Within r²SCAN+rVV10, a surface Hf atom (bonded to 6 O, and to Cl of the adsorbate; 1.8 Å below the adsorbate-free surface's top heavy atom) beside the adsorbed product of the step O-H* + VOCl3 → O-VOCl2* + HCl on hydroxylated monoclinic HfO<sub>2</sub> (-111) facet with 2.3 terminal OH and 2.3 μ-OH groups per nm² (θ = 0.76 nm⁻²) (remark: the product may have lower forms) is found to have a shortest bond length Hf-O of 2.03 Å, a longest bond length Hf-O of 2.27 Å and a bond length Hf-Cl (to the adsorbate) of 2.67 Å.